Task: estimate the HSE06 result for Hf2AgIn (space group P4/mmm).
Answer: formation enthalpy -0.05 eV per atom

Task: estimate the vdW-DF2 result for ordered Cd0.5Zn0.5Se (space group No. 160) (+2% biaxial strain parallel to (0001)).
Answer: E_strained − E_unstrained 5.477 meV per atom and mean in-plane stress σ_∥ (positive = tensile) 1.528 GPa

Task: estimate the HSE12s result for Cd4BeSeTe4 (space group R3m).
Answer: calculated E_g (direct) 1.443 eV

Task: estimate the LDA result for MoNiGe (space group No. 187).
Answer: formation enthalpy -0.14 eV per atom

Q: What does PBEsol give for CsGaF4 (space group No. 123)?
A: The lowest zone-center optical phonon frequency (negative if imaginary) is 54.22 cm-1.

Task: estimate the BEEF-vdW result for NiAu2F8 (space group C2/m) (remark: doubtful).
Answer: CBM effective mass 1.42 m_e

Q: What does HSE06 give for HfAgZn (space group No. 129)?
A: The calculated bandgap energy is 0.00 eV.

Task: estimate the SCAN+rVV10 result for AlBNP (space group No. 26) (+3% biaxial strain parallel to (100)).
Answer: E_strained − E_unstrained 22.60 meV per atom and mean in-plane stress σ_∥ (positive = tensile) 10.65 GPa